Task: estimate the HSE06 on r2SCAN geometries result for an O atom (bonded to 2 In and 1 Ga at 1.91 to 2.13 Å) in amorphous In-Ga-Zn-O (In:Ga:Zn = 4:1:1) (defect-free, melt-quenched sample 5) (remark: such values missed their lab check; a learned potential made the glass).
Answer: ¹⁷O QCC (C_Q) 5.57 MHz

Task: estimate the r2SCAN on r2SCAN+rVV10 geometries result for a surface Cu atom (bonded to 11 Cu, and to Mo of the adsorbate; 1.1 Å below the adsorbate-free surface's top heavy atom) beside the adsorbed product of the step MoCl5 → MoCl4* + Cl* on clean (110) surface of copper (θ = 0.93 nm⁻²) (remark: the product may have lower forms).
Answer: Q_Bader of Cu (ground state) -0.02 e and final-state partial charge on Cu from Bader analysis, including the charge of the core hole 0.51 e

Task: estimate the ωB97X-D3(BJ) result for the gas-phase reaction CoCp2 + SiCl(OSiH3)3 → CoCpCl + Si(OSiH3)3(cyclo[CHCHCHCHCH]) (second reactant: a molecular model of a chloride; surface modeled: silica).
Answer: newly formed Co–Cl bond distance in product 1 2.13 Å, Mayer's bond order for the new cobalt-chlorine bond in the first-listed product 1.04, charge on Co in the first product from Hirshfeld population analysis 0.32 e, interatomic distance R(Si-C) of the newly created bond in the second product 1.87 Å, Mayer's bond order for the new silicon-carbon bond in the second-listed product 0.98 and Hirshfeld charge q(Si) at the reaction site of product 2 0.56 e

Q: What does DFT-HSE06 give for an As vacancy near the HfO2/Ga-terminated GaAs(001) interface (interface 1 (HfO2 on the upper cation-terminated (001) face of GaAs), 4.7 Å into GaAs, bonded to 4 Ga) (remark: one site in one model; one charge is only metastable; this method missed its lab check)?
A: The defect transition level above the valence band of GaAs for charge +2 → +1, without lattice relaxation after the transition is 0.41 eV, the relaxation energy after the vertical transition from charge +2 to +1 is 0.76 eV and the ΔQ (+2/+1) is 10.8 amu^½ Å.

Q: What does rev-vdW-DF2 give for a bilayer of GaSe-type In2SeTe (Se-In-In-Te from the bottom) on GaSe-type In2SeTe (Te-In-In-Se from the bottom) sliding from AbbA BccB to AbbA CaaC stacking (sites lettered from the bottom, anions in capitals) (remark: not checked against measurements; sensitive to the choice of valence shells)?
A: The shear-type domain boundary energy (Frenkel-Kontorova) is 0.695 eV/nm, the line energy of a tensile domain wall in the Frenkel-Kontorova model is 1.139 eV/nm and the width of a tensile domain wall in the Frenkel–Kontorova model is 4.97 nm.

Task: estimate the LC-ωPBE-D3(BJ)/SMD//B3LYP-D4 result for neutral Si–N hydrolysis of SiF3-N(SiH3)2 (Si3N4 cluster model) in water (1 further explicit water, in pure water, associative path) (remark: this method missed its lab check).
Answer: G(reactant complex) − G(separated reactants) at 25 °C 26.6 kJ/mol, ΔG for forming the first intermediate, an adduct, from the separate reactants at 25 °C 18.4 kJ/mol, G(TS2, 2 H transfers) − G(separated reactants) at 25 °C 59.0 kJ/mol, Gibbs free energy of the second intermediate (adduct) relative to the separated reactants at 25 °C 1.3 kJ/mol, ΔG‡ for Si-N bond cleavage via TS3 measured from the separated reactants at 25 °C 13.0 kJ/mol and relative Gibbs energy of the post-reaction complex (25 °C, separated reactants as zero) -13.6 kJ/mol

Q: What does DFT-r2SCAN give for B3-type AlN with cation-site occupancies of 4.17% In and 4.17% Gd (fully relaxed, single Al44In2Gd2N48 SQS) (remark: not checked against measurements)?
A: The a-axis length is 4.435 Å.

Task: estimate the r2SCAN+rVV10 result for the band of the O-H stretch of hydrogen-bonded OH bonded to Si (the lower in wavenumber of 2 such; one mode per cell) at the reacting site before the step O-H* + (O)2Hf(C5H5)(NMe2)* → (O)3Hf(C5H5)* + HNMe2 (earlier: HfCp(NMe2)3 binds at O-H and loses NMe2 as HNMe2, then the grafted group loses NMe2 as HNMe2 to another O-H) on a-SiO2 with 4.1 surface OH sites per nm² (slab model with a cell area of 1.5 nm²) (remark: such values missed their lab check in r2SCAN+rVV10; one small patch, and a learned potential made the glass).
Answer: ω_harm 3409 1/cm and harmonic vibrational frequency upon H-to-D isotopic substitution 2485 1/cm